bare Pd(111), ordered monolayer of the amine C10H6F17N (R-NH2 → RNH2*, R = 1H,1H,2H,2H-perfluorodecyl), 2.54 molecules per nm², 1 per cell by BEEF-vdW on rev-vdW-DF2 geometries (remark: this kind of calculation missed its lab check; r2SCAN+rVV10's magnetism here may be an artefact; such changes were mostly too negative) => coating-induced work function change -1.20 eV
clean NiAl(110) surface, ordered monolayer of the alcohol C18H38O (R-OH → RO* + ½ H2, R = octadecyl), packing density 3.46 molecules/nm², 2 per supercell by optB88-vdW on rev-vdW-DF2 geometries (remark: this kind of calculation missed its lab check; such changes were mostly too negative; noisy by about 0.05 eV) => coating-induced work function change -1.75 eV
clean Ag(111), ordered monolayer of the carboxylic acid C12H24O3 (R-COOH → RCOO* + ½ H2, R = 11-hydroxyundecyl), packing density 5.56 molecules/nm², 2 per supercell by BEEF-vdW on rev-vdW-DF2 geometries (remark: this kind of calculation missed its lab check; such changes were mostly too negative) => coating-induced work function change 0.66 eV
clean Ta(110), ordered monolayer of the thiol C11H25NS (R-SH → RS* + ½ H2, R = 11-aminoundecyl), packing density 3.72 molecules/nm², 2 per supercell by rev-vdW-DF2 (remark: this kind of calculation missed its lab check; such changes were mostly too negative) => coating-induced work function change -2.55 eV
clean Co(0001), ordered monolayer of the carboxylic acid C13H10O2 (R-COOH → RCOO* + ½ H2, R = biphenyl-4-yl), packing density 4.76 molecules/nm², 2 per supercell by optB88-vdW on rev-vdW-DF2 geometries (remark: this kind of calculation missed its lab check; such changes were mostly too negative; noisy by about 0.05 eV) => coating-induced work function change -1.78 eV
clean wz-ZnO(10$\bar{1}$0) surface, ordered monolayer of the amine C12H27N (R-NH2 → RNH2*, R = dodecyl), packing density 4.47 molecules/nm², 3 per supercell by optB88-vdW on rev-vdW-DF2 geometries (remark: this kind of calculation missed its lab check; such changes were mostly too negative) => work function change upon coating (vacuum level shift, no band bending) -2.63 eV
bare monoclinic HfO2(-111), ordered monolayer of the thiol C6HF5S (R-SH → RS* + H*, R = pentafluorophenyl, H* on a surface anion), 3.44 molecules per nm², 3 per cell by optB88-vdW on rev-vdW-DF2 geometries (remark: this kind of calculation missed its lab check; such changes were mostly too negative; protons moved, so the layer isn't quite the equation's product) => work function change upon coating (vacuum level shift, no band bending) 0.47 eV
clean Rh(111), ordered monolayer of the alkyne C12H5F17 (R-C≡CH → RCC* + ½ H2, R = 1H,1H,2H,2H-perfluorodecyl), packing density 2.68 molecules/nm², 1 per supercell by r2SCAN+rVV10 on rev-vdW-DF2 geometries (remark: this kind of calculation missed its lab check; such changes were mostly too negative) => coating-induced work function change -0.13 eV
bare GaN(10-10), ordered monolayer of the thiol C2H6S (R-SH → RS* + H*, R = ethyl, H* on a surface anion), 4.06 molecules per nm², 2 per cell by rev-vdW-DF2 (remark: this kind of calculation missed its lab check; such changes were mostly too negative) => work function change upon coating (vacuum level shift, no band bending) -0.91 eV
clean Pt(111), ordered monolayer of the alkyne C10H18 (R-C≡CH → RCC* + ½ H2, R = octyl), packing density 3.75 molecules/nm², 1 per supercell by rev-vdW-DF2 (remark: this kind of calculation missed its lab check; such changes were mostly too negative) => coating-induced work function change -2.35 eV
bare hexagonal La$_{2}$O$_{3}$(0001), ordered monolayer of the thiol C10H5F17S (R-SH → RS* + H*, R = 1H,1H,2H,2H-perfluorodecyl, H* on a surface anion), packing density 2.99 molecules/nm², 2 per supercell by BEEF-vdW on rev-vdW-DF2 geometries (remark: this kind of calculation missed its lab check; such changes were mostly too negative; includes a rearrangement of the surface) => work function change upon coating (vacuum level shift, no band bending) 1.28 eV
bare rutile TiO2(110), ordered monolayer of the carboxylic acid C5H10O2 (R-COOH → RCOO* + H*, R = butyl, H* on a surface anion), 5.23 molecules per nm², 2 per cell by rev-vdW-DF2 (remark: this kind of calculation missed its lab check; sensitive to the slab's thickness; such changes were mostly too negative; not every molecule is bonded to the surface; protons moved, so the layer isn't quite the equation's product) => work function change upon coating (vacuum level shift, no band bending) -2.05 eV
pristine (001) facet of monoclinic-phase ZrO$_{2}$, ordered monolayer of the phosphonic acid C10H6F17O3P (R-PO(OH)2 → RPO3H* + H*, R = 1H,1H,2H,2H-perfluorodecyl, H* on a surface anion), packing density 3.73 molecules/nm², 1 per supercell by r2SCAN+rVV10 on rev-vdW-DF2 geometries (remark: this kind of calculation missed its lab check; such changes were mostly too negative; the surface may rebuild to a lower form) => work function change upon coating (vacuum level shift, no band bending) 0.45 eV
rutile SnO$_{2}$, clean (110) surface, ordered monolayer of the carboxylic acid C5H10O2 (R-COOH → RCOO* + H*, R = butyl, H* on a surface anion), packing density 2.33 molecules/nm², 1 per supercell by r2SCAN+rVV10 on rev-vdW-DF2 geometries (remark: this kind of calculation missed its lab check; sensitive to the slab's thickness; such changes were mostly too negative) => work function change upon coating (vacuum level shift, no band bending) -1.99 eV
pristine (001) facet of monoclinic-phase WO$_{3}$, ordered monolayer of the carboxylic acid C7HF5O2 (R-COOH → RCOO* + H*, R = pentafluorophenyl, H* on a surface anion), packing density 3.69 molecules/nm², 2 per supercell by r2SCAN+rVV10 on rev-vdW-DF2 geometries (remark: this kind of calculation missed its lab check; such changes were mostly too negative; protons moved, so the layer isn't quite the equation's product) => work function change upon coating (vacuum level shift, no band bending) -1.05 eV
bare Ir(111), ordered monolayer of the carboxylic acid C13H26O2 (R-COOH → RCOO* + ½ H2, R = dodecyl), 5.24 molecules per nm², 1 per cell by optB88-vdW on rev-vdW-DF2 geometries (remark: this kind of calculation missed its lab check; such changes were mostly too negative; noisy by about 0.05 eV) => coating-induced work function change -2.32 eV
clean Al(111), ordered monolayer of the phosphonic acid C12H24F3O3P (R-PO(OH)2 → RPO3H* + ½ H2, R = 12,12,12-trifluorododecyl), packing density 4.15 molecules/nm², 2 per supercell by BEEF-vdW on rev-vdW-DF2 geometries (remark: this kind of calculation missed its lab check; such changes were mostly too negative; a thicker slab binds a little more weakly) => coating-induced work function change -0.20 eV
bare (0001)-oriented α-Al$_{2}$O$_{3}$ substrate, ordered monolayer of the carboxylic acid C8H8O2 (R-COOH → RCOO* + H*, R = benzyl, H* on a surface anion), packing density 2.56 molecules/nm², 1 per supercell by r2SCAN+rVV10 on rev-vdW-DF2 geometries (remark: this kind of calculation missed its lab check; such changes were mostly too negative) => work function change upon coating (vacuum level shift, no band bending) -1.42 eV
clean MgO(100) surface, ordered monolayer of the alcohol C12H26O (R-OH → RO* + H*, R = dodecyl, H* on a surface anion), packing density 4.55 molecules/nm², 2 per supercell by BEEF-vdW on rev-vdW-DF2 geometries (remark: this kind of calculation missed its lab check; such changes were mostly too negative; protons moved, so the layer isn't quite the equation's product) => work function change upon coating (vacuum level shift, no band bending) 0.10 eV
rutile GeO$_{2}$, clean (110) surface, ordered monolayer of the carboxylic acid C13H26O2 (R-COOH → RCOO* + H*, R = dodecyl, H* on a surface anion), packing density 4.2 molecules/nm², 3 per supercell by BEEF-vdW on rev-vdW-DF2 geometries (remark: this kind of calculation missed its lab check; sensitive to the slab's thickness; such changes were mostly too negative; protons moved, so the layer isn't quite the equation's product) => work function change upon coating (vacuum level shift, no band bending) -2.44 eV
4H-SiC(0001) with one OH on every top-layer Si atom, ordered monolayer of the aminosilane C8H21NSi (O-H* + R-SiMe2(NMe2) → O-SiMe2R* + HNMe2, R = butyl), packing density 2.04 molecules/nm², 1 per supercell by optB88-vdW on rev-vdW-DF2 geometries (remark: this kind of calculation missed its lab check; on the hexagonally stacked one of this polytype's two terraces; such changes were mostly too negative; the uncoated slab has two close forms, which differ in work function) => work function change upon coating (vacuum level shift, no band bending) 0.04 eV
clean TiC(100) surface, ordered monolayer of the phosphonic acid C4H11O3P (R-PO(OH)2 → RPO3H* + ½ H2, R = butyl), packing density 4.29 molecules/nm², 2 per supercell by r2SCAN+rVV10 on rev-vdW-DF2 geometries (remark: this kind of calculation missed its lab check; such changes were mostly too negative) => coating-induced work function change -0.17 eV
clean Ni(111), ordered monolayer of the phosphonic acid C18H39O3P (R-PO(OH)2 → RPO3H* + ½ H2, R = octadecyl), packing density 3.85 molecules/nm², 1 per supercell by BEEF-vdW on rev-vdW-DF2 geometries (remark: this kind of calculation missed its lab check; such changes were mostly too negative) => coating-induced work function change -0.98 eV
clean AlN(10$\bar{1}$0) surface, ordered monolayer of the phosphonic acid C6H2F5O3P (R-PO(OH)2 → RPO3H* + H*, R = pentafluorophenyl, H* on a surface anion), packing density 4.32 molecules/nm², 2 per supercell by r2SCAN+rVV10 on rev-vdW-DF2 geometries (remark: this kind of calculation missed its lab check; such changes were mostly too negative; protons moved, so the layer isn't quite the equation's product; the molecules pull a cation off the surface, and may etch it) => work function change upon coating (vacuum level shift, no band bending) 0.86 eV
clean ZrN(100) surface, ordered monolayer of the amine C8H19N (R-NH2 → RNH2*, R = octyl), packing density 4.77 molecules/nm², 1 per supercell by rev-vdW-DF2 (remark: this kind of calculation missed its lab check; such changes were mostly too negative; its size may be too small, as electrons can leak through the layer) => coating-induced work function change -1.09 eV
clean TiN(100) surface, ordered monolayer of the phosphonic acid C11H23O3P (R-PO(OH)2 → RPO3H* + ½ H2, R = undec-10-enyl), packing density 3.74 molecules/nm², 1 per supercell by r2SCAN+rVV10 on rev-vdW-DF2 geometries (remark: this kind of calculation missed its lab check; such changes were mostly too negative) => coating-induced work function change 0.82 eV
bare tetragonal SrTiO3(001), SrO-ended, ordered monolayer of the thiol C6H6S (R-SH → RS* + H*, R = phenyl, H* on a surface anion), packing density 4.95 molecules/nm², 3 per supercell by BEEF-vdW on rev-vdW-DF2 geometries (remark: this kind of calculation missed its lab check; such changes were mostly too negative; protons moved, so the layer isn't quite the equation's product) => work function change upon coating (vacuum level shift, no band bending) 2.40 eV
clean Cu(100), ordered monolayer of the alkyne C12H5F17 (R-C≡CH → RCC* + ½ H2, R = 1H,1H,2H,2H-perfluorodecyl), packing density 2.63 molecules/nm², 1 per supercell by rev-vdW-DF2 (remark: this kind of calculation missed its lab check; such changes were mostly too negative) => coating-induced work function change 0.16 eV
clean W(110), ordered monolayer of the phosphonic acid C7H9O3P (R-PO(OH)2 → RPO3H* + ½ H2, R = benzyl), packing density 4.72 molecules/nm², 2 per supercell by r2SCAN+rVV10 on rev-vdW-DF2 geometries (remark: this kind of calculation missed its lab check; such changes were mostly too negative) => coating-induced work function change -2.73 eV
clean Au(111), ordered monolayer of the phosphonic acid C11H25O3P (R-PO(OH)2 → RPO3H* + ½ H2, R = undecyl), packing density 3.92 molecules/nm², 2 per supercell by BEEF-vdW on rev-vdW-DF2 geometries (remark: this kind of calculation missed its lab check; such changes were mostly too negative; without the herringbone reconstruction) => coating-induced work function change -0.38 eV
bare RuAl(110), ordered monolayer of the phosphonic acid C18H39O3P (R-PO(OH)2 → RPO3H* + ½ H2, R = octadecyl), 3.19 molecules per nm², 2 per cell by rev-vdW-DF2 (remark: this kind of calculation missed its lab check; r2SCAN+rVV10's magnetism here may be an artefact; such changes were mostly too negative) => coating-induced work function change -1.54 eV
bare RuO2(110), ordered monolayer of the carboxylic acid C7H6O2 (R-COOH → RCOO* + H*, R = phenyl, H* on a surface anion), 2.55 molecules per nm², 1 per cell by r2SCAN+rVV10 on rev-vdW-DF2 geometries (remark: this kind of calculation missed its lab check; r2SCAN+rVV10's magnetism here may be an artefact; such changes were mostly too negative; without spin, though the layer may be magnetic) => coating-induced work function change -1.32 eV